First-principles data

At the ωB97M-V//r2SCAN+rVV10 level, the reaction Y-O-H* + Hf(NMe2)4 → Y-O-Hf(NMe2)3* + HNMe2 (next cycle's ligand exchange; following O-H* + YCp3 → O-Y(C5H5)2* + CpH and then O-Y(C5H5)2* + H2O → O-Y(C5H5)(OH)* + CpH and then O-Y(C5H5)(OH)* + H2O → O-Y(OH)2* + CpH; the grafted Y is bonded to three O and one OH of the surface) on α-cristobalite SiO<sub>2</sub>(101) with 4.9 Q3 silanols (single Si-OH) per nm² (A = 1.63 nm² per surface cell) (remark: r2SCAN+rVV10 missed its lab check on barriers; a barrierless path may exist; a lower path may exist; a surface group had already gained or lost an atom, unlike in the equation; the reference surface relaxed to a lower form; the starting fragment isn't quite the equation's) shows an activation barrier relative to the adsorbed state of 0.35 eV, a TS energy vs. separated reactants of -1.49 eV and an energy barrier of the reverse surface reaction, from adsorbed products of 1.03 eV.